According to mTASK, Cd2 Cs2 Sn1 Te4 [C2/m, No. 12] has a direction-averaged hole mass m_h (harmonic mean) of 0.945 m_0.

At the TM level, C2 Ge1 Si1 [P-4m2, No. 115] (+2.4% (001) biaxial strain) shows a volume of 11.3 A^3/atom.

According to DFT-r2SCAN, IrPtSi [F-43m] (remark: without LO-TO splitting) has a highest optical phonon frequency at Γ of 367 cm-1.

According to optPBE-vdW, Ba2 O1 [P4/nmm, No. 129] has an average DOS within approximately ±0.2 eV of the Fermi level of 0.750 states/eV per atom.